Sb2OSe2 (P4/nmm), (100) surface
functional: r²SCAN+D4
remark: perhaps lowered by a distortion
surface energy: 0.23 J/m²